Simulation summary

## Cu2HgPbTe4 (I-42m, No. 121)
r²SCAN results
electronic density of states near the Fermi level (within about 0.2 eV): 0.235 states/eV per atom

## AgGaOSe (R3m)
PBEsol results
cell volume per atom: 15.3 A^3/atom

## HgZn5S6 (Pm)
Stillinger-Weber (force field) results
min. optical phonon freq. at Γ (imag. as negative): 60.34 1/cm

## Hf3TiO8 (Pmm2, No. 25)
PBE results
computed VBM–CBM gap: 2.73 eV